Simulation summary

| compound | case | theory | remark | result |
|---|---|---|---|---|
| AlH(CH3)2* → Al(CH3)2* + H* on the Al-terminated RuAl(100) surface with 2.5 acac/nm² preadsorbed | 1.61 nm² cell, acac: acetylacetonate | harmonic transition-state theory on rev-vdW-DF2 | this method missed its lab check on clean surfaces' barriers; the barrier may be too high, as the path starts above the reactants' lowest state; the layer rearranges into a higher form than its reference, and a lower one may exist | log10 of the forward rate coefficient in s⁻¹ at 200 °C -2.8; log10 of the forward rate coefficient in s⁻¹ at 300 °C 0.1; log10 of the forward rate coefficient in s⁻¹ at 400 °C 2.2; log10(k_rev/s⁻¹) at 300 °C, per site at unit coverages 0.3; log10 of the reactive sticking coefficient at 300 °C, neglecting site blocking by the layer -6.2 |
| the reaction AlH2F* → AlH2* + F* on Al-terminated Ni2Al3(10-11) | - | harmonic transition-state theory on r2SCAN+rVV10//rev-vdW-DF2 | the same calculation in rev-vdW-DF2 missed its lab check on barriers | log10 of the forward rate coefficient in s⁻¹ at 200 °C 9.0; log10 of the forward rate coefficient in s⁻¹ at 300 °C 9.7; log10 of the forward rate coefficient in s⁻¹ at 400 °C 10.2; log10(k_rev/s⁻¹) at 300 °C, per site at unit coverages 10.1; log10 of the reaction probability per gas-surface collision at 300 °C 0.0 |